First-principles data

Calculations on a (101) film of SrNi4Sn2 (about 8 Å thick, with Cu for the outermost Ni) with PBEsol yield a density of states within about 0.2 eV of the Fermi level of 0.646 states/eV per atom.
With r2SCAN, we obtain for the (101) Au2SiTe4 surface (I-42m, No. 121) (10.4 Å slab) a surface energy of 0.21 J/m².
Calculations on FePd3Ni2 (P2/m, No. 10) with HSE06 (remark: doubtful: it relaxed to a cell whose proportions differ from the given one's by over 8%) yield a density of states within about 0.4 eV of the Fermi level of 0.346 states/eV per atom, a spin polarisation near the Fermi level of -51.16 % and a largest spin moment on one atom of 3.716 μB.
With HSE12s, we obtain for tin at the nickel position (SnNi) (4-fold site) in CuNi5Se8 (F-43m, No. 216) (x_Sn = 20%) a density of states within about 0.4 eV of the Fermi level of 0.469 states/eV per atom.
Calculations on neutral oxygen in an interstitial position (O_i) in Sn3Si4C3 (P1, No. 1) (vs. pure elements, 30 atoms/cell) with PBEsol+D3(BJ) (remark: doubtful: it includes the strain energy of another functional's geometry) yield a defect formation energy of -3.06 eV.
Calculations on Y3SbO6 (R-3, No. 148) with TM (remark: doubtful: it includes the strain energy of another functional's geometry) yield an energy of formation of -3.01 eV per atom.
With PBEsol, we obtain for a neutral Te-on-Se antisite in Cd4MnSe4Te (I-4) (30-atom cell) a net spin moment of the cell of 15 μB and a largest spin moment on one atom of 4.205 μB.
With PBEsol, we obtain for ordered Ta2W0.5Mo2.5 (P4/mmm, No. 123) a lowest optical phonon at the zone centre (negative if imaginary) of 49.32 cm⁻¹.
With vdW-DF3-opt2, we obtain for ordered In0.75Al0.25Sb0.25P0.5As0.25 (Ima2, No. 46) (remark: doubtful: it includes the strain energy of another functional's geometry) an energy of mixing from In3AlP3As and In3AlSb3As in the Amm2 structure of 34.27 meV/atom.
With r2SCAN, we obtain for the (10-11) surface of Co2Al3 (R-3m) (7.1 Å film) a work function of 4.25 eV.
Calculations on the (010) P4N6O surface (Pnnm, No. 58) (6.9 Å slab) with PBEsol yield an electron affinity of 4.42 eV.
Calculations on a neutral gallium vacancy (VGa) (site 2 of 4) in ordered In0.2Ga0.8P (R3m, No. 160) (30 atoms per supercell) with BLYP+D3(BJ) (remark: doubtful: the moment doesn't fit the electron count, so bands are partly filled on this k-mesh) yield a theoretical widest gap near the Fermi level of 1.026 eV and a theoretical gap between filled and empty levels of 0.000 eV.
With LDA, we obtain for 1T-hafnium diselenide (P-3m1, No. 164) a hole mass (harmonic mean over directions) of 0.219 m_e.
With r2SCAN, we obtain for titanium at the tantalum position (TiTa) in TaMn2Ga (P4/mmm, No. 123) (substituted fraction x = 1/8) (remark: doubtful) a substitution energy of -0.74 eV.
With PET-OMat-S (machine-learned potential), we obtain for a neutral magnesium vacancy (VMg) in MgCo6GaC2 (Fm-3m, No. 225) (vs. pure elements, 40 atoms/cell) a defect formation energy of 2.35 eV.
With r2SCAN+D3(BJ), we obtain for Te4BiAs3Cl4 (Cm, No. 8) an energy of formation of -0.47 eV per atom.
Calculations on the (10-10) W2Fe3Si surface (P6_3/mmc, No. 194) (12.2 Å slab) with r2SCAN yield a density of states within about 0.2 eV of the Fermi level of 0.645 states/eV per atom, a spin polarisation near the Fermi level of -7.32 % and a largest spin moment on one atom of 3.149 μB.
Calculations on ordered BaSi0.25Ge0.75N2 (P-4, No. 81) with r2SCAN yield a theoretical band gap of 2.85 eV.
With PBEsol, we obtain for Ti4GaGeN2 (P-6m2, No. 187) (remark: without LO-TO splitting) a top optical phonon of 610 cm⁻¹.
Calculations on Pt3Ag2 (I4/mmm, No. 139) with r2SCAN yield a volume of 16.0 Å³ per atom.
Calculations on Te substituting for V in scheelite-type ScVO4 (I41/a) (1 in 4) with r2SCAN yield a net spin moment of the cell of 1 μB and a largest spin moment on one atom of 0.404 μB.
Calculations on cadmium at the copper position (CdCu) in BaCuBi (P-6m2, No. 187) (substituted fraction x = 1/8) with r2SCAN yield a lattice constant a of 4.718 Å, a lattice constant c of 4.925 Å, a mean distance from the doped site to its 3 nearest neighbours of 2.876 Å and a change in volume per atom of 2.308 %.
Calculations on the (11-20) Ni2Cu2Al3 surface (R3m, No. 160) (6.7 Å slab) with HSE06 yield a work function of 4.25 eV.
Calculations on silicon at the germanium position (SiGe) (site 2 of 2) in ordered Ba0.5Ca0.5RhGe (P4mm, No. 99) (substituted fraction x = 1/8) with r2SCAN yield a lattice constant a of 4.153 Å, a lattice constant c of 8.530 Å, a mean distance from the doped site to its 4 nearest neighbours of 2.360 Å and a change in volume per atom of -0.265 %.
With revTPSS, we obtain for boron at the silicon position (BSi) (site 1 of 2) in CuInSi2O6 (R3, No. 146) (substituted fraction x = 1/8) a net spin moment of the cell of 1 μB and a largest spin moment on one atom of 0.336 μB.
Calculations on Pb substituting for Nb (4-fold site) in Nb5Si3 (Fmmm) (1 in 20) with HSE06 (remark: doubtful: it includes the strain energy of another functional's geometry) yield a substitution energy of 5.51 eV.
Calculations on fluorine at the oxygen position (F_O) (site 1 of 4) in copper(II) orthovanadate (Cu3V2O8) (P2_1/c, No. 14) (substituted fraction x = 1/16) with HSE06 (remark: not the ground state; doubtful) yield a theoretical widest gap near the Fermi level of 1.280 eV. Experimentally, undoped Cu3V2O8 (phase not stated) has a band gap of 2.28 eV (hydrothermal synthesis with PVP).
Calculations on neutral magnesium on the zinc site (MgZn) in ordered Mg0.75Zn0.25O (Imm2, No. 44) (vs. pure elements, 32 atoms/cell) with r2SCAN yield a defect formation energy of -2.65 eV.
Calculations on InTiF5 (Imm2, No. 44) with PBEsol (remark: doubtful) yield a mean electron mass of 3.18 electron masses.
Calculations on neutral xenon in an interstitial position (Xe_i) in CaLa3Se4 (Pm-3m, No. 221) (vs. pure elements, 32 atoms/cell) with r2SCAN+D3(BJ)-ATM (remark: doubtful: it includes the strain energy of another functional's geometry) yield a defect formation energy of 6.32 eV.
With PBEsol, we obtain for a (100)-oriented surface of chromium phosphide (CrP) (I4_1md, No. 109) (7.5 Å slab) (remark: doubtful) a net moment of 0.17 μB per atom.
Calculations on the (010) surface of LaY5Bi6 (C2/m) (20.0 Å film) with r2SCAN yield a mean distance to the nearest neighbour of 3.138 Å, a distance between the film's outermost nuclei of 18.49 Å and a shortest distance between two atoms of 3.040 Å.